First-principles data

According to r²SCAN molecular dynamics, the recoil ejection of O from the surface of reconstructed amorphous Al2O3 with F (PKA: O with 2 O–Al bonds to the surface, depth from topmost atom: 2.28 Å, direction: outward normal, cell: 1.11 nm², temperature: 0 K) (remark: not checked against measurements; a learned potential made the glass; from the kinematics of one elastic head-on hit from behind, so not a sputtering threshold) has a minimum He ion energy to give the threshold recoil of 16.7 eV, a minimum Ne ion energy to give the threshold recoil of 10.8 eV, a minimum Ar ion energy to give the threshold recoil of 13.1 eV, a minimum Kr ion energy to give the threshold recoil of 19.8 eV, a minimum Xe ion energy to give the threshold recoil of 27.6 eV and a minimum electron energy to give the threshold recoil of 72.7 keV.
According to r²SCAN molecular dynamics, the recoil ejection of Cl from the surface of H-capped Si0.5Ge0.5(100)-(2×1) surface (one H per dimer atom) in which 3.3 H per nm² have been exchanged for Cl (outermost Cl atom with 1 Cl-Si bond to the surface, recoil along the outward surface normal, 1.22 nm² cell, 0 K) (remark: not checked against measurements; from the kinematics of one elastic head-on hit from behind, so not a sputtering threshold) has a minimum He ion energy to give the threshold recoil of 13.7 eV, a minimum Ne ion energy to give the threshold recoil of 5.39 eV, a minimum Ar ion energy to give the threshold recoil of 5.00 eV, a minimum Kr ion energy to give the threshold recoil of 5.96 eV, a minimum Xe ion energy to give the threshold recoil of 7.44 eV and a minimum electron energy to give the threshold recoil of 75.0 keV.
At the r²SCAN molecular dynamics level, the recoil ejection of O from the surface of aminated m-HfO2(001) (μ-NH2: 3.8 per nm², μ-OH: 3.8 per nm²) (PKA: O with 2 O–Hf bonds to the surface, depth from topmost atom: 1.25 Å, direction: outward normal, cell: 1.06 nm², temperature: 0 K) (remark: not checked against measurements; from the kinematics of one elastic head-on hit from behind, so not a sputtering threshold) shows a minimum He ion energy to give the threshold recoil of 16.9 eV, a minimum Ne ion energy to give the threshold recoil of 11.0 eV, a minimum Ar ion energy to give the threshold recoil of 13.2 eV, a minimum Kr ion energy to give the threshold recoil of 20.1 eV, a minimum Xe ion energy to give the threshold recoil of 27.9 eV and a minimum electron energy to give the threshold recoil of 73.6 keV.